First-principles data

Q: What does HSE give for P replacing one Si atom near the interface of the HfO2/Si(001) stack after H addition (d = 3.1 Å into Si, interface 1: upper Si(001)/HfO2) (remark: one site in one model; its depth differs with its charge; not checked against measurements)?
A: The binding energy E_b (> 0 if bound) with respect to the H interstitial 7.9 Å deep in Si, for E_F at the Si VBM is 1.87 eV, the binding energy E_B (reference: H interstitial 7.9 Å into the Si, E_F = (E_C + E_V)/2 in Si, positive means bound) is 1.87 eV and the energy cost of moving the bound H to an interstitial site 7.9 Å into the Si when the Fermi level lies at the Si conduction band minimum (CBM) is 1.23 eV.